First-principles data

crystal	case	method	remark	result
Si(111) with a single fluorine atom chemisorbed on each first-layer silicon atom	etch step (*Si)3SiF + MeOH(g) → (*Si)3Si(OCH3) + HF(g) (MeOH replacing F), 1.15 nm² surface cell	RPBE//r2SCAN+rVV10	not checked against measurements	energy of adsorption before reaction (negative = favourable) 0.35 eV; energy of the separated products relative to the separated reactants 0.36 eV; E(adsorbed products) − E(separated reactants) 0.62 eV; desorption energy of the gas-phase product -0.27 eV
otherwise hydrogen-terminated Si(110) surface	reaction GeH4(g) → GeH3* + H* (dissociative adsorption; GeH3 goes to the Si atom and H to the Ge atom) at two bonded surface atoms (bare Si and bare Ge), 1.25 nm² surface cell	HSE06-D3(BJ)//r2SCAN+rVV10	not checked against measurements	ΔE_ads before reaction (negative if bound) -0.47 eV; energy of the product at the best site found, relative to the separated reactants -2.31 eV
fluorinated bixbyite In2O3(111), F areal density 3.4 × 10¹⁴ cm⁻²	ligand transfer F* + SiCl2(CH3)2 → Cl* + SiFCl(CH3)2, which hands Cl to a top In atom (originally bonded to 3 O and 3 F), 1.78 nm² surface cell	rev-vdW-DF2//r2SCAN+rVV10	not checked against measurements	adsorption energy of the reactant in the initial state, negative when bound -0.36 eV; net reaction energy including product desorption, relative to the separated reactants -0.79 eV; reaction energy to the adsorbed products, referenced to the separated reactants, excluding desorption -1.12 eV; desorption energy (E_des) of the gas-phase product 0.33 eV
non-crystalline SiO2 with 4.1 surface OH per nm²	reaction O-SiHMe2* + H2O → O-SiMe2(OH)* + H2 (co-reactant's ligand exchange; following O-H* + SiH2Me2 → O-SiHMe2* + H2; the grafted Si is bonded to one O of the surface), 1.45 nm² surface cell	HSE06-D3(BJ)//r2SCAN+rVV10	not checked against measurements; one patch of a glass that a learned potential made	ΔE_ads before reaction (negative if bound) -0.48 eV; overall reaction energy, from separated reactants to separated products -1.17 eV; reaction energy at the most stable site found, from separated reactants to separated products -1.24 eV; reaction energy to the adsorbed product state, referenced to the separated reactants, before desorption -1.23 eV; E_des of the gaseous product 0.06 eV
clean GaAs(001)-c(4×4)β	reaction PH3(g) → PH2* + H* (dissociative adsorption) at the two atoms of one dimer (bare As and bare As), the dimer is the middle one of its block, 1.28 nm² cell	RPBE//r2SCAN+rVV10	not checked against measurements	ΔE_ads before reaction (negative if bound) 0.13 eV
β-Si3N4(0001), surface coverage 6.0 NH2 nm⁻² and 6.0 NH nm⁻²	reaction N-Ta(NMe2)4* + NH3 → N-Ta(NH2)(NMe2)3* + HNMe2 (co-reactant's ligand exchange; following N-H* + Ta(NMe2)5 → N-Ta(NMe2)4* + HNMe2; the grafted Ta is bonded to one NH of the surface), 1.50 nm² surface cell	HSE06-D3(BJ)//r2SCAN+rVV10	not checked against measurements	ΔE_ads before reaction (negative if bound) -0.33 eV; overall reaction energy, from separated reactants to separated products -0.17 eV; reaction energy at the most stable site found, from separated reactants to separated products -0.23 eV; reaction energy to the adsorbed product state, referenced to the separated reactants, before desorption -0.20 eV; E_des of the gaseous product 0.03 eV
Ge(111) surface with H termination	reaction SiH2Cl2(g) + H* → SiHCl2* + H2(g) (exchange with a surface group; the two bonds swap partners) at a surface Ge atom, 1.25 nm² surface cell	rev-vdW-DF2//r2SCAN+rVV10	not checked against measurements	ΔE_ads before reaction (negative if bound) -0.20 eV; overall reaction energy, from separated reactants to separated products -0.43 eV; reaction energy to the adsorbed product state, referenced to the separated reactants, before desorption -0.47 eV; E_des of the gaseous product 0.04 eV
pristine amorphous Al2O3 surface	etch step HF(g) → F (on 1 Al) + H (on 1 O) (HF splitting its H-F bond, starting over Al and O), 1.11 nm² surface cell	ωB97M-V//r2SCAN+rVV10	not checked against measurements; one patch of a glass that a learned potential made	adsorption energy of the reactant in the initial state, negative when bound -0.92 eV; ΔE from the separated reactants to the product -2.53 eV
hydroxylated wurtzite ZnO(10-10), with 3.0 terminal OH, 3.0 bridging OH and 3.0 H2O per nm²	reaction O-H* + ZrCl4 → O-ZrCl3* + HCl (first ligand exchange), 1.34 nm² surface cell	RPBE//r2SCAN+rVV10	not checked against measurements; other bonds change too	ΔE_ads before reaction (negative if bound) -0.38 eV; overall reaction energy, from separated reactants to separated products 0.27 eV; reaction energy to the adsorbed product state, referenced to the separated reactants, before desorption 0.68 eV; E_des of the gaseous product -0.42 eV
bare Ru(0001)	reaction Ru(dmbd)(CO)3 → C9H9O3Ru* + H* (dissociative adsorption; dmbd = 2,3-dimethylbutadiene), 1.01 nm² cell	rev-vdW-DF2//r2SCAN+rVV10	not checked against measurements	ΔE_ads before reaction (negative if bound) -3.37 eV
otherwise H-covered (11-20) surface of 4H-SiC	reaction BH3(g) → BH2* + H* (dissociative adsorption; BH2 goes to the C atom and H to the Si atom) at two bonded surface atoms (bare Si and bare C), 1.07 nm² surface cell	rev-vdW-DF2//r2SCAN+rVV10	not checked against measurements; the adsorbed state is at another site	ΔE_ads before reaction (negative if bound) -0.90 eV
a-HfF4	ligand transfer F* + AlCl(CH3)2 → Cl* + AlF(CH3)2, which hands Cl to a top Hf atom (originally bonded to 6 F), 1.39 nm² surface cell	HSE06-D3(BJ)//r2SCAN+rVV10	not checked against measurements; a ligand has nearly transferred in the adsorbed state; one site of one small amorphous model	adsorption energy of the reactant in the initial state, negative when bound -1.80 eV
fluorinated β-Ga2O3(010), with 11.6 F per nm²	ligand transfer F* + HCOOH → HCOO* + HF, which hands HCOO to a top Ga atom (originally bonded to 3 F and 2 O), 1.37 nm² cell	RPBE//r2SCAN+rVV10	not checked against measurements; the surface is metastable, as it has a lower form	adsorption energy of the reactant in the initial state, negative when bound -0.64 eV; reaction energy to the adsorbed products, referenced to the separated reactants, excluding desorption -0.48 eV; ΔEr between separated reactants and separated products, surface in its lowest-lying structure found -0.48 eV
chlorinated monoclinic HfO2(-111), with 9.2 Cl per nm²	ligand transfer Cl* + Hhfac → hfac* + HCl, which hands hfac to a top Hf atom (originally bonded to 4 O and 3 Cl), 1.31 nm² cell	ωB97M-V//r2SCAN+rVV10	not checked against measurements; includes the strain of a crowded layer	adsorption energy of the reactant in the initial state, negative when bound -0.59 eV